Computed values

DFT (LDA) gives a Sn substitutional on As (Sn_As) in orthorhombic Ga4P2AsSb in No. 17 (sublattice concentration 1/4) a theoretical energy gap between occupied and unoccupied states of 0.000 eV.

hybrid DFT (HSE06) predicts that a neutral Au vacancy defect (Vac_Au) in hexagonal SrAuBi in No. 186 (simulation box of 24 atoms) has a theoretical energy gap between occupied and unoccupied states of 0.000 eV.

HISS gives a Ge substitutional on Mo (Ge_Mo) in fergusonite-type CaMoO4 (sublattice concentration 1/4) a theoretical energy gap between occupied and unoccupied states of 3.145 eV, a total spin moment ms of the cell of 2 Bohr magnetons and a maximum spin magnetic moment on a single atom of 0.797 Bohr magnetons.

HLE16 predicts that a Cr substitutional on Al (Cr_Al) in AlN (sublattice concentration 1/36) has a theoretical energy gap between occupied and unoccupied states of 0.000 eV.

rVV10 predicts that a Hg substitutional on In (Hg_In) in β-InSe in No. 194 (sublattice concentration 1/16) (remark: doubtful: the moment doesn't fit the electron count, so bands are partly filled on this k-mesh) has a theoretical energy gap between occupied and unoccupied states of 0.000 eV.

SG4 gives monoclinic Ga6NP3As2 in No. 6 a theoretical energy gap between occupied and unoccupied states of 0.000 eV.

DD-PBE0 predicts that Bi substituting for Ta in Ca2Ta2O7 in Fd-3m (1 in 8) has a theoretical energy gap between occupied and unoccupied states of 2.646 eV.

hybrid DFT (HSE06) predicts that rhombohedral InGaAs2 in No. 146 has a theoretical energy gap between occupied and unoccupied states of 0.089 eV.

DFT-PBEsol gives trigonal Ga5AlP2Sb4 in No. 156 a theoretical energy gap between occupied and unoccupied states of 0.000 eV.

hybrid DFT (HSE06) gives a Rh substitutional on Cd (Rh_Cd) in chalcopyrite CdSnP2 in No. 122 (sublattice concentration 1/8) a theoretical energy gap between occupied and unoccupied states of 0.000 eV.

DFT (r2SCAN) gives a Sn substitutional on In (Sn_In) (site 4 of 5) in rhombohedral In5Ga2PSb6 in No. 160 (20% Sn-doped) a theoretical energy gap between occupied and unoccupied states of 0.000 eV.

hybrid DFT (HSE06) predicts that a Sn substitutional on Al (Sn_Al) (site 1 of 3) in monoclinic Ga5Al3As7Sb in No. 6 (sublattice concentration 1/6) has a theoretical energy gap between occupied and unoccupied states of 0.000 eV.

r2SCAN0 gives a Sb substitutional on Co (Sb_Co) in wurtz-kesterite Li2CoSnS4 (sublattice concentration 1/4) a theoretical energy gap between occupied and unoccupied states of 1.629 eV, a total spin moment ms of the cell of 8 Bohr magnetons and a maximum spin magnetic moment on a single atom of 2.651 Bohr magnetons.

DD-RSH-CAM predicts that neutral antisite Cu on the S sublattice (Cu_S) (next to 2 Cu, 1 Ga and 1 Mn) in triclinic CuMnGaS3 in No. 1 (simulation box of 36 atoms) has a theoretical energy gap between occupied and unoccupied states of 0.746 eV, a total spin moment ms of the cell of 1 Bohr magnetons and a maximum spin magnetic moment on a single atom of 4.451 Bohr magnetons.

hybrid DFT (HSE06) gives a neutral N vacancy (site 1 of 6) in Mg3Y2Si3N8 in Pm (32-atom cell) a theoretical energy gap between occupied and unoccupied states of 0.838 eV, a total spin moment ms of the cell of 1 Bohr magnetons and a maximum spin magnetic moment on a single atom of 0.053 Bohr magnetons.

DFT (LDA) predicts that a neutral Se vacancy defect (Vac_Se) (site 1 of 3) in monoclinic Pb8S3Se3Te2 in No. 6 (simulation box of 32 atoms) (remark: doubtful: the cells may differ in a second way, such as a distortion that only some of them made, so their differences needn't come from the stated change) has a theoretical energy gap between occupied and unoccupied states of 0.000 eV.